| Crystal | Symmetry | System | Functional | Remark | Result |
|---|---|---|---|---|---|
| TiC | Fm-3m | O bound to the Ti vacancy, O next to 5 Ti and 2 C, host C displaced off the lattice sites | r²SCAN | not checked against measurements; the lone vacancy reconstructs, with host C displaced off the lattice sites | binding energy of interstitial O to the vacancy (positive if they attract, without zero-point energy) 3.98 eV; binding energy of interstitial O to the vacancy (positive if they attract, with zero-point energy) 3.97 eV |
| WN | Pm-3m | O bound to the W vacancy, O next to 3 W, host N displaced off the lattice sites | RPBE on rescaled r2SCAN geometries | not checked against measurements; the lowest interstitial has a host atom off its site, which may take a high barrier to reach; in the undisturbed crystal it would dissolve less, bind to vacancies much more strongly and perhaps move faster | binding energy of interstitial O to the vacancy (positive if they attract, without zero-point energy) 2.43 eV; binding energy of interstitial O to the vacancy (positive if they attract, with zero-point energy from r2SCAN) 2.43 eV |